Computed values

Compound	Space group	System	Functional	Remark	Cell parameter a [Å]	c [Å]	Mean nearest-neighbour (NN) spacing [Å]	Distance from carbon to the closest atom in its first coordination shell [Å]	Longest center-to-vertex distance in the C coordination polyhedron [Å]
Li6CS	P-6m2, hexagonal	under biaxial strain of -1.5% in the (0001) plane	GGA-PBEsol	doubtful	3.911	7.186	2.154	2.083	2.491